DFT results

Q: What does DFT (r2SCAN) give for orthorhombic Sc4S3 [Cmcm]?
A: The ΔEf is -1.7 eV per atom.